Computed values

- pyrite-type FeTe2 (space group Pa-3), (001) surface, 15.4 Å film: hybrid DFT (HSE06) (remark: doubtful: this k-mesh is coarse for a metal) electron affinity (EA) 4.40 eV
- AgPdZrMg (space group F4̄3m), neutral Ag antisite on the Zr site (Ag_Zr), 32-atom host supercell: MS-PBEl density of states within about 0.4 eV of the Fermi energy 0.604 states/eV per atom
- FeNiZn2 (space group P4/mmm), (110) surface, 3.7 Å film: r2SCAN+rVV10 total magnetic moment per atom 0.65 Bohr magnetons per atom
- ordered Hf₀.₅Ti₀.₅N(112̄0) surface (space group R3̄m), film thickness 4.6 Å: DFT (r2SCAN) average nearest-neighbor distance 2.114 angstrom, slab thickness between the outermost nuclei 3.047 angstrom, minimum interatomic distance 2.066 angstrom
- Al₃CuNi₂Y₃, slab model of the (101̄0) surface, thickness: approx. 12 Å, indexing: ordered cell: DFT (PBEsol) density of states within about 0.2 eV of the Fermi energy 0.803 states/eV per atom
- NbPd4 (space group I4/m), neutral Nb vacancy, 40-atom cell: DFT (r2SCAN) average outward relaxation of the first-neighbor shell around the defect 0.005 angstrom, largest displacement of a host atom 0.025 angstrom
- ordered Hf₂Ge₀.₅Si₀.₅ (space group I422): DFT (PBEsol) lowest zone-center optical phonon frequency (negative if imaginary) 101.1 1/cm
- CsClF2 (space group C2/m), (100) surface, 12.5 Å film: PBEsol+D3 valence band maximum below the vacuum level 6.83 eV